{"formula": "Ge(111) with one Cl on each top Ge atom", "case": "etch step (*Ge)GeCl3 → *GeCl + GeCl2(g) (GeCl2 leaving; once the site has reacted with 2 HCl), 1.25 nm² cell", "xc": "r2SCAN+rVV10", "remark": "includes the strain of a crowded layer", "length of the newly formed Ge-Cl bond in the product [Å]": 2.21}